Calculated properties

CaAl2O4 (space group P21/m, #11), Pt_Al (site 2 of 2), doped with 12.5% platinum; r2SCAN meta-GGA; net spin magnetic moment per cell 1 μB; maximum local spin moment 0.545 μB
ordered Mg0.25Cd0.5Zn0.25Te (space group Pm, #6), Al_Zn, sublattice concentration 1/4; DFT-LDA (remark: doubtful); net spin magnetic moment per cell 0.000 μB; maximum local spin moment 0.000 μB
Sr3B2O6 (space group R-3c, #167), Si_B, sublattice concentration 1/8; r2SCAN meta-GGA; net spin magnetic moment per cell 1 μB; maximum local spin moment 0.093 μB
Ge4Si7C (space group R3), neutral Si vacancy (site 3 of 5), 24-atom cell; DFT (PBEsol) (remark: doubtful); net spin magnetic moment per cell 0.352 μB; maximum local spin moment 0.065 μB